DFT results

strontium scandium gold oxide Sr2ScAuO6 [Fm-3m, #225] / SevenNet-l3i5 (machine-learned potential) / shear modulus (Hill average) 65.13 GPa / Young's modulus (Hill average) 167.6 GPa / elastic constant C11 231.4 GPa / elastic constant C12 80.96 GPa / elastic constant C44 59.15 GPa / Poisson's ratio (Hill average) 0.287
Fe-Co-Pd compound Fe9Co2Pd [P4/mmm, #123] / PBEsol / shear modulus (Hill average) 88.76 GPa / Young's modulus (Hill average) 232.5 GPa / elastic constant C11 330.9 GPa / elastic constant C12 90.70 GPa / elastic constant C13 179.4 GPa / elastic constant C33 279.7 GPa
W-Co-Ni-Al compound W2CoNiAl4 [P4mm, #99] / PET-OMat-S (machine-learned potential) / shear modulus (Hill average) 73.24 GPa / Young's modulus (Hill average) 193.4 GPa / elastic constant C11 341.8 GPa / elastic constant C12 79.67 GPa / elastic constant C13 146.0 GPa / elastic constant C33 206.1 GPa
Sr-Ag compound Sr5Ag [P4/mmm, #123] / PET-MAD-S 1.6 (machine-learned potential) / shear modulus (Hill average) 9.90 GPa / Young's modulus (Hill average) 24.11 GPa / elastic constant C11 33.10 GPa / elastic constant C12 0.52 GPa / elastic constant C13 8.73 GPa / elastic constant C33 25.79 GPa
Nb-W-Cr compound NbWCr4 [Pmma, #51] / PET-OMat-S (machine-learned potential) / shear modulus (Hill average) 57.70 GPa / Young's modulus (Hill average) 159.7 GPa / Poisson's ratio (Hill average) 0.384 / longitudinal speed of sound in a polycrystal 5.553 km/s / transverse speed of sound in a polycrystal 2.413 km/s / elastic Debye temperature 340.5 K
Al4ZrGeO10 [Amm2, #38] / rigid-ion Morse (force field) / shear modulus (Hill average) 83.17 GPa / Young's modulus (Hill average) 220.7 GPa / Poisson's ratio (Hill average) 0.327 / longitudinal speed of sound in a polycrystal 8.686 km/s / transverse speed of sound in a polycrystal 4.408 km/s / elastic Debye temperature 672.4 K
Fe-Pd-Cu compound FePd6Cu [P4/mmm, #123] / PET-OMat-S (machine-learned potential) / shear modulus (Hill average) 53.80 GPa / Young's modulus (Hill average) 143.7 GPa / elastic constant C11 184.4 GPa / elastic constant C12 126.0 GPa / elastic constant C13 127.5 GPa / elastic constant C33 180.8 GPa
Sr6SiGeO2 [P4/mmm, #123] / PBEsol / shear modulus (Hill average) 40.67 GPa / Young's modulus (Hill average) 96.59 GPa / elastic constant C11 108.6 GPa / elastic constant C12 23.08 GPa / elastic constant C13 22.88 GPa / elastic constant C33 108.8 GPa
V-Cu-Cd compound VCuCd2 [P4/mmm, #123] / r2SCAN (remark: not the ground state; doubtful) / shear modulus (Hill average) 33.75 GPa / Young's modulus (Hill average) 89.78 GPa / elastic constant C11 113.9 GPa / elastic constant C12 88.88 GPa / elastic constant C13 70.91 GPa / elastic constant C33 107.4 GPa
Mg-Ir-Ni-In compound Mg4IrNiIn2 [P-6m2, #187] / MACE-MPA-0 (machine-learned potential) / shear modulus (Hill average) 27.69 GPa / Young's modulus (Hill average) 73.09 GPa / elastic constant C11 118.6 GPa / elastic constant C12 80.97 GPa / elastic constant C13 24.91 GPa / elastic constant C33 118.7 GPa
Ga5PAs3Sb [Imm2, #44] / PBEsol / shear modulus (Hill average) 41.41 GPa / Young's modulus (Hill average) 103.1 GPa / Poisson's ratio (Hill average) 0.245 / Vickers hardness (empirical estimate) 6.253 GPa / longitudinal speed of sound in a polycrystal 4.860 km/s
silver rhenium oxide AgReO4 [I41cd, #110] / r2SCAN / shear modulus (Hill average) 8.78 GPa / Young's modulus (Hill average) 23.99 GPa / elastic constant C11 38.93 GPa / elastic constant C12 15.87 GPa / elastic constant C13 29.54 GPa